Simulation summary

Ga₂Mg₂BaLi₂ [R3̄m] was studied in hybrid DFT (HSE06) (remark: without LO-TO splitting), where its highest-frequency Γ mode without LO–TO splitting equals 355 cm⁻¹.
Within HISS, Al₃ZnLa₂ [R3̄m] is found to have a DOS within ~0.2 eV of EF of 0.477 states/eV per atom.
NaCaLuH6 [P-6] (-1% biaxial strain in the (0001) plane) was studied in r2SCAN+SOC, where its atomic volume equals 10.6 Å³/atom.
Within DFT (PBEsol), ordered Ga₀.₂Al₀.₈As [I4̄m2] is found to have a longitudinal acoustic velocity (polycrystalline average) of 5.584 km/s, a polycrystalline transverse sound velocity of 3.165 km/s and an elastic-constant Debye temperature TD of 369.4 K.
Mo₂BaO₄ [Cmcm] was studied in PET-OMat-S (machine-learned potential) (remark: doubtful: it relaxed to a cell whose proportions differ from the given one's by over 8%), where its G_VRH equals 59.16 GPa, its VRH-averaged elastic modulus E equals 153.9 GPa, its highest phonon frequency at q = 0 for the cell used in the calculation equals 577.0 cm⁻¹, its polycrystalline Poisson's ratio ν (Hill average) equals 0.300, its longitudinal acoustic velocity (polycrystalline average) equals 5.651 km/s and its polycrystalline transverse sound velocity equals 3.018 km/s.
Within PET-OMat-S (machine-learned potential), ordered Cd₀.₂₅Mg₀.₂₅Zn₀.₅Te [I4̄] is found to have a G_VRH of 17.07 GPa, a VRH-averaged elastic modulus E of 44.51 GPa, a stiffness matrix element C11 of 52.84 GPa, a stiffness matrix element C12 of 30.96 GPa, a stiffness matrix element C13 of 30.44 GPa and a stiffness matrix element C33 of 50.67 GPa.
NaCsSeF₆ [P312] was studied in DFT (r2SCAN) (remark: doubtful), where its hole effective mass (harmonic mean over directions) equals 5.330 mₑ.
Within hybrid DFT (HSE06), titanium mononitride [P6̄m2] is found to have a DOS within ~0.2 eV of EF of 0.124 states/eV per atom, a spin polarization P close to the Fermi level of -25.41 % and a largest atomic spin magnetic moment of 0.647 Bohr magnetons.